Calculated properties

Task: estimate the r2SCAN result for orthorhombic CoNiIr in Imm2.
Answer: electric field gradient (EFG) Vzz at iridium nuclei -5.07 ×10²¹ V/m², quadrupole asymmetry parameter for iridium 0.38, abs(CQ) for Ir 100 MHz and highest Ir NQR frequency 51.2 MHz

Q: What does r²SCAN+rVV10 give for tetragonal BaCaIr2Si2 in P4mm?
A: The electric field gradient (EFG) Vzz at barium nuclei is -10.8 ×10²¹ V/m², the quadrupole asymmetry parameter for barium is 0.00, the abs(CQ) for Ba is 61.5 MHz, the highest Ba NQR frequency is 30.8 MHz, the electric field gradient (EFG) Vzz at calcium nuclei is -0.86 ×10²¹ V/m² and the quadrupole asymmetry parameter for calcium is 0.00.

Q: What does r2SCAN give for tetragonal LaPt2Al2 in I4/mmm?
A: The electric field gradient (EFG) Vzz at platinum nuclei is -9.22 ×10²¹ V/m² and the quadrupole asymmetry parameter for platinum is 0.00.

Q: What does r2SCAN give for tetragonal NiRh2Ir in I4/mmm?
A: The electric field gradient (EFG) Vzz at iridium nuclei is -3.61 ×10²¹ V/m², the quadrupole asymmetry parameter for iridium is 0.03, the abs(CQ) for Ir is 71.1 MHz and the highest Ir NQR frequency is 35.6 MHz.

Q: What does r²SCAN+rVV10 give for Cs2Hg2ThI6 in C2/m?
A: The electric field gradient (EFG) Vzz at mercury nuclei is 7.24 ×10²¹ V/m² and the quadrupole asymmetry parameter for mercury is 0.20.

Task: estimate the r2SCAN result for cubic BaPt4Ge12 in Im-3.
Answer: electric field gradient (EFG) Vzz at platinum nuclei 4.07 ×10²¹ V/m² and quadrupole asymmetry parameter for platinum 0.00

Task: estimate the r2SCAN result for LaMg2PtSi in I4mm.
Answer: electric field gradient (EFG) Vzz at platinum nuclei -23.8 ×10²¹ V/m² and quadrupole asymmetry parameter for platinum 0.00

Task: estimate the r2SCAN result for orthorhombic Ce3AuS6 in Cmc2_1.
Answer: electric field gradient (EFG) Vzz at gold nuclei -10.2 ×10²¹ V/m², quadrupole asymmetry parameter for gold 0.39, abs(CQ) for Au 135 MHz and highest Au NQR frequency 69.3 MHz

Q: What does r2SCAN give for IrCuGa2 in Cmme?
A: The electric field gradient (EFG) Vzz at iridium nuclei is -7.69 ×10²¹ V/m², the quadrupole asymmetry parameter for iridium is 0.06, the abs(CQ) for Ir is 152 MHz and the highest Ir NQR frequency is 75.9 MHz.

Q: What does r2SCAN give for HfPtAu in I4mm?
A: The electric field gradient (EFG) Vzz at gold nuclei is -18.0 ×10²¹ V/m², the quadrupole asymmetry parameter for gold is 0.00, the abs(CQ) for Au is 238 MHz and the highest Au NQR frequency is 119 MHz.

Task: estimate the r2SCAN result for tetragonal Sc2CoPtC in P4/mmm.
Answer: electric field gradient (EFG) Vzz at platinum nuclei 7.83 ×10²¹ V/m² and quadrupole asymmetry parameter for platinum 0.00

Task: estimate the r2SCAN result for tetragonal Mg2AgAu in P4/mmm.
Answer: electric field gradient (EFG) Vzz at silver nuclei -0.19 ×10²¹ V/m²

Task: estimate the r2SCAN result for tetragonal Ta2Pt3Zn in P4/mmm.
Answer: electric field gradient (EFG) Vzz at tantalum nuclei 3.93 ×10²¹ V/m², abs(CQ) for Ta 301 MHz and highest Ta NQR frequency 64.5 MHz

Q: What does r²SCAN+rVV10 give for Rb6OCl3 in R-3c?
A: The electric field gradient (EFG) Vzz at rubidium nuclei is -6.76 ×10²¹ V/m², the quadrupole asymmetry parameter for rubidium is 0.17, the abs(CQ) for Rb is 21.8 MHz, the highest Rb NQR frequency is 11.0 MHz, the electric field gradient (EFG) Vzz at oxygen nuclei is 0.29 ×10²¹ V/m² and the quadrupole asymmetry parameter for oxygen is 0.00.

Task: estimate the r2SCAN result for orthorhombic Ba8Au2In3 in Cmmm.
Answer: electric field gradient (EFG) Vzz at gold nuclei 5.22 ×10²¹ V/m², quadrupole asymmetry parameter for gold 0.19, abs(CQ) for Au 69.0 MHz and highest Au NQR frequency 34.7 MHz

Q: What does r2SCAN give for monoclinic Pd4AuS in C2/c?
A: The electric field gradient (EFG) Vzz at gold nuclei is 2.93 ×10²¹ V/m², the quadrupole asymmetry parameter for gold is 0.05, the abs(CQ) for Au is 38.7 MHz and the highest Au NQR frequency is 19.4 MHz.

Task: estimate the r2SCAN result for cubic SrIrP in P2_13.
Answer: electric field gradient (EFG) Vzz at iridium nuclei 32.1 ×10²¹ V/m² and quadrupole asymmetry parameter for iridium 0.00

Task: estimate the r2SCAN result for tetragonal Zr3Ir2Zn in P4/mmm.
Answer: electric field gradient (EFG) Vzz at iridium nuclei -11.2 ×10²¹ V/m², quadrupole asymmetry parameter for iridium 0.00, abs(CQ) for Ir 221 MHz and highest Ir NQR frequency 111 MHz

Q: What does r2SCAN give for trigonal CsNaOs2O8 in P-3m1?
A: The electric field gradient (EFG) Vzz at osmium nuclei is 27.0 ×10²¹ V/m², the quadrupole asymmetry parameter for osmium is 0.13, the abs(CQ) for Os is 562 MHz and the highest Os NQR frequency is 282 MHz.

Task: estimate the r2SCAN result for TaRhAuZn in P4mm.
Answer: electric field gradient (EFG) Vzz at gold nuclei -8.57 ×10²¹ V/m², quadrupole asymmetry parameter for gold 0.00, abs(CQ) for Au 113 MHz and highest Au NQR frequency 56.7 MHz

Q: What does r²SCAN+rVV10 give for monoclinic IrSb3S6 in P2_1/m?
A: The electric field gradient (EFG) Vzz at iridium nuclei is -12.4 ×10²¹ V/m², the quadrupole asymmetry parameter for iridium is 0.81, the abs(CQ) for Ir is 244 MHz and the highest Ir NQR frequency is 135 MHz.

Task: estimate the r2SCAN result for hexagonal Ru3Rh3Pt in P6_3/m.
Answer: electric field gradient (EFG) Vzz at platinum nuclei -1.31 ×10²¹ V/m² and quadrupole asymmetry parameter for platinum 0.00

Task: estimate the r²SCAN+rVV10 result for rhombohedral Cs8Au3Br4Cl in R-3m.
Answer: electric field gradient (EFG) Vzz at gold nuclei -0.42 ×10²¹ V/m², quadrupole asymmetry parameter for gold 0.84, abs(CQ) for Au 5.50 MHz and highest Au NQR frequency 3.06 MHz

Q: What does r2SCAN give for monoclinic CsHgCdF6 in C2/m?
A: The electric field gradient (EFG) Vzz at mercury nuclei is -11.3 ×10²¹ V/m² and the quadrupole asymmetry parameter for mercury is 0.60.